conversion of surface-bound cyclo[CCH(O)CHCHCH] to cyclo[C(O)CCHCHCH] by O adatoms, with OH* as co-product, on Cu(111) | harmonic transition-state theory on rev-vdW-DF2 (remark: this method missed its lab check on barriers) | log10(kf/s⁻¹) at 200 °C, per site at unit coverages 8.4 | log10(kf/s⁻¹) at 300 °C, per site at unit coverages 9.3 | log10(kf/s⁻¹) at 400 °C, per site at unit coverages 9.9 | base-10 logarithm of the per-site reverse rate constant in s⁻¹ at 300 °C and unit coverages 1.5
the reaction Hf(N(CH3)2)3(NH3)* → Hf(N(CH3)2)3(NH2)* + H* on Hf/N-terminated HfN(100) | harmonic transition-state theory on optB88-vdW//rev-vdW-DF2 (remark: the same calculation in rev-vdW-DF2 missed its lab check on barriers; the barrier may be too low, as DFT didn't follow the whole path) | base-10 logarithm of the forward reaction rate constant in s⁻¹ at 200 °C 9.9 | base-10 logarithm of the forward reaction rate constant in s⁻¹ at 300 °C 10.3 | base-10 logarithm of the forward reaction rate constant in s⁻¹ at 400 °C 10.5 | base-10 logarithm of the per-site reverse rate constant in s⁻¹ at 300 °C and unit coverages -7.9
elementary step CHC(CF3)(O)O* + * → CHC(CF3)O* + O* on Ir(100) | harmonic transition-state theory on optB88-vdW//rev-vdW-DF2 (remark: the same calculation in rev-vdW-DF2 missed its lab check on barriers; the barrier may be too low, as DFT didn't follow the whole path) | base-10 logarithm of the forward reaction rate constant in s⁻¹ at 200 °C 12.0 | base-10 logarithm of the forward reaction rate constant in s⁻¹ at 300 °C 12.3 | base-10 logarithm of the forward reaction rate constant in s⁻¹ at 400 °C 12.4 | base-10 logarithm of the per-site reverse rate constant in s⁻¹ at 300 °C and unit coverages 6.0
I transfer from Al(CH3CH(CH2)CH3)I* to the Al-terminated D023-ZrAl3(110) surface, forming Al(CH3CH(CH2)CH3)* + I* | harmonic transition-state theory on optB88-vdW//rev-vdW-DF2 (remark: the same calculation in rev-vdW-DF2 missed its lab check on barriers) | base-10 logarithm of the forward reaction rate constant in s⁻¹ at 200 °C 12.0 | base-10 logarithm of the forward reaction rate constant in s⁻¹ at 300 °C 12.1 | base-10 logarithm of the forward reaction rate constant in s⁻¹ at 400 °C 12.1 | base-10 logarithm of the per-site reverse rate constant in s⁻¹ at 300 °C and unit coverages 11.9